BaPt2As2 in I4/mmm, neutral Ba vacancy, 25-atom cell / r²SCAN+SOC / DOS within ~0.4 eV of E_F: 0.383 states/eV per atom